DFT results

1. tritin tetranitride [P31c]: DFT (r2SCAN) lowest zone-center optical phonon frequency (negative if imaginary) 68.40 1/cm
2. Hf2TiNbN4 [Imma], Imma order with 46% unlike pairs: DFT-PBE theoretical band gap Eg 0.00 eV
3. 3C-barium ruthenium trioxide, at 4 GPa: DFT (r2SCAN) (remark: doubtful) bulk modulus B0 192 GPa
4. MgZn3Cl8 [Immm]: DFT (r2SCAN) atomic volume 21.2 Å3/atom
5. ordered Ge0.25Si0.75 [R3m], at 4 GPa: GW (G0W0@PBE) theoretical minimum direct band gap 1.922 eV
6. ZnLaLiAs2 [Pmmm], at 5 GPa: DFT-PBEsol (remark: doubtful) average DOS within approximately ±0.2 eV of the Fermi level 0.298 states/eV per atom
7. NiRhCo2P2 [P-62m], at 5 GPa: DFT (r2SCAN) (remark: doubtful) average DOS within approximately ±0.4 eV of the Fermi level 0.612 states/eV per atom, spin polarization near EF -65.32 %
8. GaTaB4 [Pmmm]: DFT-PBEsol (remark: doubtful: it includes the strain energy of another functional's geometry) formation energy from the elements -0.06 eV per atom
9. BiCuLi2 [Fm-3m], at 8 GPa: r²SCAN+D3(BJ) average DOS within approximately ±0.2 eV of the Fermi level 0.282 states/eV per atom, Fermi-surface average of vF 7.878 10⁵ m/s
10. GaB3N3P [Pmm2], at 4 GPa: GLLB-SC (remark: doubtful) electron band mass 0.59 mₑ
11. Ti2Hf2C3N [R3m], at 12 GPa: DFT-PBE volumetric change -4.383 %
12. ordered PbS0.5Te0.5 [P4/mmm]: DFT-PBE atomic volume 31.6 Å3/atom